Crystal, Space group, System, Theory, Remark, Result, expt.
BeK2F4, #121, -, DFT (r2SCAN), doubtful, harmonic mean of the directional hole effective masses 7.226 m₀, -
C4H4TlI3N2, #2, uniaxial strain ∥ [010]: +1.5%, DFT (LDA), doubtful, harmonic mean of the directional hole effective masses 2.982 m₀, -
β-O, R-3m, -, DFT (LDA), doubtful, harmonic mean of the directional hole effective masses 3.067 m₀, -
LiAlTi2O6, #25, -, DFT-PBEsol, -, harmonic mean of the directional hole effective masses 2.060 m₀, -
MgSn3O4, #107, -, DFT (r2SCAN), -, harmonic mean of the directional hole effective masses 1.571 m₀, -
RbScTe2, #194, -, LDA (VWN), -, harmonic mean of the directional hole effective masses 0.311 m₀, -
cyclohexasulfur (sulfur), -, -, HLE17, doubtful, harmonic mean of the directional hole effective masses 4.072 m₀, -
InGa3Al3Sb7, R3m, -, DFT (r2SCAN), -, harmonic mean of the directional hole effective masses 0.135 m₀; Voigt–Reuss–Hill shear modulus 31.45 GPa; Young's modulus E in the Hill approximation 78.65 GPa; elastic tensor component C11 99.12 GPa; elastic tensor component C12 31.27 GPa, -
KTaO3, Pm-3m, -, SCAN+rVV10, doubtful, harmonic mean of the directional hole effective masses 1.458 m₀, -
Li3AgI4, #38, -, PBEsol+U, -, harmonic mean of the directional hole effective masses 0.829 m₀, -
Rb2Al2As2O, #12, -, PBEsol+D3(BJ), doubtful, harmonic mean of the directional hole effective masses 0.495 m₀, -
SnWO5, #5, uniaxial strain ∥ [010]: +3%, MS2, -, harmonic mean of the directional hole effective masses 3.088 m₀, -
SnPtS4, #10, -, DFT (LDA), doubtful: it relaxed to a cell whose proportions differ from the given one's by over 8%, harmonic mean of the directional hole effective masses 0.427 m₀, -
HgZn2SeTe2, P3m1, -, DFT (r2SCAN), doubtful: the gap is so narrow that the bands may be inverted, harmonic mean of the directional hole effective masses 0.117 m₀, -
TeSe3O, #1, P = 1 GPa, DFT-PBEsol, doubtful, harmonic mean of the directional hole effective masses 0.624 m₀, -
87R-silicon carbide, #160, "+2.4% biaxial strain in (0001), no Poisson relaxation", mBEEF, doubtful: the result may have an error that comes from the set-up or the analysis, harmonic mean of the directional hole effective masses 0.536 m₀, "unstrained SiC (6H, P63mc): hole mass = 1 m_e (single overall value)"
cubic perovskite rubidium calcium hydride, -, "biaxial ε∥ = +0.8%, (001) plane", AK13, doubtful, harmonic mean of the directional hole effective masses 2.347 m₀, -
AgAlSiTe4, I-4, +1.6% uniaxial strain along [001], DFT-PBEsol, -, "harmonic mean of the directional hole effective masses 0.245 m₀; total energy per atom referenced to zero strain 0.734 meV/atom; σ (uniaxial, tension positive) 0.514 GPa", -
ScGaAl2N4, C2/m, -, DFT (r2SCAN), -, harmonic mean of the directional hole effective masses 0.535 m₀, -
HfTi2Ni4Sb4, #40, same cell size and shape as HfTi2Pt4Sb4, DFT (r2SCAN), doubtful, harmonic mean of the directional hole effective masses 0.604 m₀, -
cesium hydride, #221, "biaxial ε∥ = +2%, (111) plane", DFT-PBEsol, -, harmonic mean of the directional hole effective masses 0.394 m₀; total energy per atom referenced to zero strain 1.453 meV/atom; average in-plane stress (tensile positive) 0.491 GPa, -
YGaCO, #186, -, DFT (r2SCAN), -, harmonic mean of the directional hole effective masses 0.470 m₀; median of the optical transition energies 5.855 eV, -
KYbO2, #166, -, DFT (r2SCAN), 4f levels left out, harmonic mean of the directional hole effective masses 0.982 m₀, -
C2H4O2SSe, Pc, at 3 GPa, r2SCAN+rVV10+SOC, -, harmonic mean of the directional hole effective masses 1.257 m₀, -
PbClI, #62, -, rev-vdW-DF2, doubtful, harmonic mean of the directional hole effective masses 1.695 m₀, -
Y4Bi2Se9, #2, same cell size and shape as Bi2Sb4Se9, rev-vdW-DF2, -, harmonic mean of the directional hole effective masses 0.655 m₀, -
LiNCO, #160, -, DFT-PBEsol, doubtful, harmonic mean of the directional hole effective masses 2.176 m₀, -
Ca2NbN3, #15, "biaxial ε∥ = -1%, (010) plane", DFT (r2SCAN), doubtful, harmonic mean of the directional hole effective masses 1.905 m₀, -
Li2CuAsS4, #121, -, DFT (r2SCAN), -, harmonic mean of the directional hole effective masses 1.228 m₀, -
RbAgC2, #131, -, DFT (LDA), -, harmonic mean of the directional hole effective masses 1.861 m₀, -
Ca4SrTe5, R-3m, -, DFT-PBEsol, -, harmonic mean of the directional hole effective masses 0.307 m₀, -
tetradymite-type Bi2Se2Te, -, -, r2SCAN+D3(BJ), -, harmonic mean of the directional hole effective masses 0.304 m₀, -